DFT results

LiGeON (Pca2_1), element: N / DFT-r2SCAN / N EFG Vzz -5.84 10²¹ V/m² / ηQ(N) 0.04 / ¹⁴N NQCC 2.888 MHz / upper NQR transition frequency ν_+ of ¹⁴N 2.196 MHz